ionizing electron–TiCl(NH2)3 collision producing TiCl(NH2)2 + NH2⁺ + 2e in the gas phase by ωB97M-V//ωB97X-D3(BJ) (remark: not checked against measurements) -> thermochemical threshold energy at 0 K 14.53 eV